Simulation summary

compound; symmetry; system; method; remark; result
CdZn6Se3Te4; No. 8; Bi_Te defect (site 2 of 4), 1/12 substitution; r2SCAN+D3(BJ); doubtful: the moment doesn't fit the electron count, so bands are partly filled on this k-mesh; "net spin magnetic moment per cell 0.556 μB; largest local magnetic moment (spin contribution) 0.118 μB"
selenium dioxide; No. 26; Sb_Se defect (site 2 of 2), 1/8 substitution; rVV10; -; "net spin magnetic moment per cell 1 μB; largest local magnetic moment (spin contribution) 0.248 μB"
NiBF5; No. 15; Cl_F defect (site 1 of 3), 1/20 substitution; AM05+U; not the ground state; "net spin magnetic moment per cell 8 μB; largest local magnetic moment (spin contribution) 1.859 μB"
CoPd; No. 156; -; r2SCAN meta-GGA; doubtful; net spin magnetic moment per cell 27.31 μB
CsAlTe2; No. 5; I_Te defect (4-fold site), 1/16 substitution; PBEsol+D3; -; "net spin magnetic moment per cell 1 μB; largest local magnetic moment (spin contribution) 0.181 μB"
MgLa2CoO6; No. 148; Rh_Co defect, 1/4 substitution; r2SCAN+rVV10; -; "net spin magnetic moment per cell 4 μB; largest local magnetic moment (spin contribution) 0.751 μB"
cubic barium stannate; No. 221; Ca_Sn defect, 1/8 substitution; DFT (PBEsol); doubtful: the moment doesn't fit the electron count, so bands are partly filled on this k-mesh; "net spin magnetic moment per cell 0.683 μB; largest local magnetic moment (spin contribution) 0.049 μB"
magnesium orthogermanate; No. 74; Ga_Ge defect, 1/4 substitution; DFT (PBEsol); doubtful: the moment doesn't fit the electron count, so bands are partly filled on this k-mesh; "net spin magnetic moment per cell 0.516 μB; largest local magnetic moment (spin contribution) 0.141 μB"
MgCo; No. 227; neutral V_Mg defect, supercell of 24 atoms; DFT-LDA; doubtful; net spin magnetic moment per cell 13.79 μB
c-boron nitride; -; Hg_B defect, 1/27 substitution; PBEsol+D3; doubtful: the moment doesn't fit the electron count, so bands are partly filled on this k-mesh; "net spin magnetic moment per cell 0.526 μB; largest local magnetic moment (spin contribution) 0.082 μB"
pyrite-type magnesium peroxide; -; P_Mg defect, 1/8 substitution; r2SCAN meta-GGA; -; "net spin magnetic moment per cell 3.001 μB; largest local magnetic moment (spin contribution) 0.325 μB"
Sr4FeSbO8; No. 65; neutral V_Sr defect (site 2 of 2), supercell of 28 atoms; r2SCAN+rVV10; not the ground state; "net spin magnetic moment per cell 8 μB; largest local magnetic moment (spin contribution) 3.265 μB"